First-principles data

amorphous InGaZnO4, Ga atom (bonded to 4 O; 3.42 Å from the defect) at an O vacancy holding one H (charge +1; as H on metal; the missing O was bonded to 1 Ga and 2 Zn; nearest metals Zn at 1.9 Å, Zn at 2.1 Å, Ga at 2.1 Å, Zn at 2.8 Å and In at 3.3 Å) by LAK on r²SCAN geometries (remark: such values missed their lab check; a learned potential made the glass; includes a lasting rearrangement of the glass) => quadrupole coupling C_Q of ⁷¹Ga -28.8 MHz